Computed values

Q: What does DFT-PBEsol give for the (11-20) surface of MnCo (P-6m2) (4.9 Å film) (remark: doubtful)?
A: The work function Φ is 4.28 eV.

Q: What does DFT-PBE give for a (001)-oriented film of cobalt monosilicide (CoSi) (approximately 9 Å thick)?
A: The work function Φ is 4.43 eV.

Q: What does DFT-PBE give for the (110) face of Mg4Ag5Cd (P4/mmm, #123) (thickness t = 4.8 Å)?
A: The work function Φ is 3.83 eV.

Task: estimate the DFT-PBE result for the (010) face of Ta2AsP (Imm2, #44) (thickness t = 6.8 Å).
Answer: work function Φ 4.72 eV